When C₁₂H₁₂N₂Te₂ (P-1) (-1.5% uniaxial strain parallel to [001]) is calculated with r2SCANh, the calculated Eg^dir is 2.143 eV.
When HfMnO₄ (hafnium manganese oxide) (P2₁/c) is calculated with r2SCAN, the hole effective mass (harmonic mean over directions) is 2.242 m0 and the largest atomic spin magnetic moment is 2.796 Bohr magnetons.